HSE06 ΔSCF on r²SCAN+rVV10 geometries run on bare m-HfO2(-111) surface, surface Hf atom (bonded to 6 O, and to Cl of the adsorbate; 1.2 Å below the adsorbate-free surface's top heavy atom; one of 5 alike) beside reacted Si2Cl6 (split into Cl4Si2 (on Hf and O) and 2 × Cl (on Hf)), θ = 0.76 nm⁻² (remark: its lab check passed, but had no case like this; its calibration, in a metal, may not carry over; other products may be lower; less sure for a transition metal in a compound) finished: core-level Hf 4f7/2 binding energy (from the vacuum level of the adsorbate-free surface, calibrated to one measured line) = 21.71 eV
PBEsol ΔSCF on r²SCAN+rVV10 geometries run on amorphous SiO2 with 4.1 OH per nm², Hf atom (in C12H14Hf; bonded to 10 C, and to 2 O of the surface) of the adsorbed product of the step O-H* + O-Hf(MeCp)2(OMe)* → (O)2Hf(MeCp)2* + MeOH (earlier: Hf(MeCp)2Me(OMe) binds at O-H and loses Me as CH4), coverage 0.69 per nm² (remark: its lab check passed, but had no case like this; one small patch, and a learned potential made the glass; the surface is metastable, as it has a lower form; its calibration, in a metal, may not carry over; the product may have lower forms; less sure for a transition metal in a compound) finished: core-level Hf 4f7/2 binding energy (from the vacuum level of the adsorbate-free surface, calibrated to one measured line) = 21.66 eV